{"compound": "amorphous InGaZnO4 of low density (5.24 g/cm³)", "system": "O atom (bonded to 1 In, 2 Ga and 1 Zn; 3.30 Å from the defect) at an O vacancy holding one H (charge -1; as H on metal; the missing O was bonded to 2 In and 2 Zn; nearest metals In at 1.5 Å, In at 2.1 Å, Zn at 2.5 Å, Zn at 2.6 Å and Ga at 3.9 Å)", "method": "DFT (r2SCAN)", "remark": "not checked against measurements; a learned potential made the glass; metals trap two of the electrons, and in HSE06 such forms are almost never as stable as charge +1; without the cell's charged background, about 0.2 eV higher per unit of positive charge; with the core hole its sign may differ", "initial-state O 1s binding-energy shift (relative to its element's mean in the defect-free film) [eV]": 0.02, "initial-state O 1s binding-energy shift (relative to the same atom without the defect) [eV]": 0.05}